According to LAK, molybdenum incorporated on the titanium sublattice (MoTi) in TiNbAlC (P-3m1) (1 of 8 replaced) (remark: doubtful: it includes the strain energy of another functional's geometry) has a ΔE_sub of 0.8 eV. According to PBE+D3(BJ), P substituting for S in In2Ga2SSe3 (P3m1) (1 in 4) (remark: doubtful) has a ΔE_sub of 1.4 eV. At the DFT-PBE level, Si substituting for P in a sheet of MnPTe3 (1 in 6) shows a ΔE_sub of -0.8 eV. According to DFT-PBE, tantalum incorporated on the molybdenum sublattice (TaMo) in ordered W0.6Mo0.4 (I4/mmm) (1 of 10 replaced) (remark: doubtful: it includes the strain energy of another functional's geometry) has a ΔE_sub of -0.6 eV. At the rev-vdW-DF2 level, tin incorporated on the arsenic sublattice (SnAs) in RhAsI (P3m1) (1 of 9 replaced) (remark: doubtful: it includes the strain energy of another functional's geometry) shows a ΔE_sub of 0.3 eV. According to PET-OMAD-S (machine-learned potential), Cl substituting for Te (site 3 of 3) in BiTe (P-3m1) (1 in 18) (remark: doubtful: it includes the strain energy of another functional's geometry) has a ΔE_sub of -0.5 eV. According to PET-OMat-S (machine-learned potential), chlorine incorporated on the bromine sublattice (ClBr) in Cs2SnBr2I4 (I4/mmm) (1 of 8 replaced) has a ΔE_sub of -0.4 eV. According to MACE-MPA-0+D3(BJ) (machine-learned potential), silver incorporated on the mercury sublattice (AgHg) in Hg2ZnTe3 (C2) (1 of 8 replaced) has a ΔE_sub of 0.4 eV. At the AM05 level, lead incorporated on the indium sublattice (PbIn) in InGaAlSb3 (P3m1) (+1% biaxial strain in the (0001) plane (indexed on the ordered cell), 1 in 4) (remark: doubtful: it includes the strain energy of another functional's geometry) shows a ΔE_sub of 0.9 eV. According to DFT-PBEsol, chlorine incorporated on the selenium sublattice (ClSe) in ordered MgSe0.25Te0.75 (P-4m2) (1 of 4 replaced) has a ΔE_sub of 1.0 eV. According to DFT-r2SCAN, chlorine incorporated on the oxygen sublattice (ClO) (site 3 of 3) in chromic anhydride (Ama2) (1 of 24 replaced) (remark: doubtful: it includes the strain energy of another functional's geometry) has a ΔE_sub of 1.6 eV. At the PET-OMat-S+D3(BJ) (machine-learned potential) level, niobium incorporated on the titanium sublattice (NbTi) in Hf3TiS5Se3 (P3m1) (1 of 4 replaced) shows a ΔE_sub of 1.0 eV. According to DFT-PBE, phosphorus incorporated on the carbon sublattice (PC) (6-fold site) in Ti4C3 (R-3m) (1 of 12 replaced) has a ΔE_sub of -1.4 eV. At the DFT-PBEsol level, silicon incorporated on the gallium sublattice (SiGa) in ordered In0.5Ga0.5N (P-4m2) (doped at 1 in 8, biaxially strained by -2% in the (001) plane) (remark: doubtful: it includes the strain energy of another functional's geometry) shows a ΔE_sub of -1.1 eV. At the SevenNet-0 (machine-learned potential) level, S substituting for Se in WMoSe2Te2 (P-6m2) (1 in 8) (remark: doubtful: it includes the strain energy of another functional's geometry) shows a ΔE_sub of -0.2 eV. At the r2SCAN+D3(BJ) level, oxygen incorporated on the nitrogen sublattice (ON) (site 3 of 16) in ordered Si2.25Ge0.75N4 (P1) (1 of 16 replaced) (remark: doubtful: it includes the strain energy of another functional's geometry) shows a ΔE_sub of 1.3 eV. According to DFT-r2SCAN, lithium incorporated on the gold sublattice (LiAu) in A15 Nb3Au (1 of 8 replaced) (remark: doubtful: it includes the strain energy of another functional's geometry) has a ΔE_sub of 1.8 eV. According to DFT-PBE, boron incorporated on the carbon sublattice (BC) in ordered Hf0.5Ti0.5C (R-3m) (1 of 14 replaced) has a ΔE_sub of 1.1 eV. At the DFT-PBE level, chlorine incorporated on the oxygen sublattice (ClO) (6-fold site) in tetragonal strontium nickel tungstate (1 of 18 replaced) (remark: doubtful: it includes the strain energy of another functional's geometry) shows a ΔE_sub of 3.1 eV. According to PET-OMat-S+D3(BJ) (machine-learned potential), germanium incorporated on the antimony sublattice (GeSb) (next to 3 Se and 3 Te) in Sb2SeTe2 (R3m) (1 of 14 replaced) has a ΔE_sub of 0.0 eV. According to DFT-r2SCAN, Ta substituting for Pa in PaN (Fm-3m) (1 in 27) has a ΔE_sub of 1.8 eV. According to SevenNet-l3i5 (machine-learned potential), nitrogen incorporated on the oxygen sublattice (NO) (site 1 of 2) in HfZrSi2O8 (I-4) (1 of 16 replaced) has a ΔE_sub of 4.9 eV. According to DFT-PBE, titanium incorporated on the zirconium sublattice (TiZr) in SiZrO4 (I-4m2) (-3.6% biaxial strain in the (001) plane (indexed on the ordered cell), 1 in 5) has a ΔE_sub of 0.2 eV. At the DFT-PBE level, titanium incorporated on the gallium sublattice (TiGa) (site 3 of 3) in ordered Ga0.5Al0.5As (P3m1) (1 of 9 replaced) (remark: doubtful: it includes the strain energy of another functional's geometry) shows a ΔE_sub of 0.5 eV.